Computed values

Crystal, Space group, Method, Result
Fe2Na3O5, P-1, r²SCAN+U, calculated direct band gap 0.99 eV
Li2SiTeO6, P-31c, r²SCAN+rVV10, formation enthalpy -2.12 eV per atom